First-principles data

Task: estimate the rev-vdW-DF2//r2SCAN+rVV10 result for the reaction O-H* + Ru(EtCp)2 → O-Ru(EtCp)* + EtCpH (Ru(EtCp)2 = bis(ethylcyclopentadienyl)ruthenium) at a full inhibitor layer of aniline (bound by aniline + OH* → C6H6N* + H2O; 4.3 per nm²), less one molecule per cell, on amorphous InGaZnO4 with 6.9×10¹⁴ OH/cm² (A = 1.16 nm² per cell) (remark: not checked against measurements; a spectator ligand has slipped on or left its metal; crowded by its periodic images; from a constrained structure, not a true saddle; one patch of a glass that a learned potential made; the slab has a lower form).
Answer: activation energy from the adsorbed state 3.52 eV

Q: What does optB88-vdW//r2SCAN+rVV10 give for the reaction CHO2* + H2 → HCOOH + H* at a full inhibitor layer of HCOOH (bound by HCOOH → CHO2* + ½ H2; 7.4 per nm²) on clean W(110) (A = 1.48 nm² per cell) (remark: r2SCAN+rVV10 missed its lab check on layers' densities and losses)?
A: The reaction energy with the products still adsorbed, referenced to the separated reactants is 0.84 eV, the reaction energy between isolated reactants and isolated products is 1.93 eV and the product desorption energy is 1.09 eV.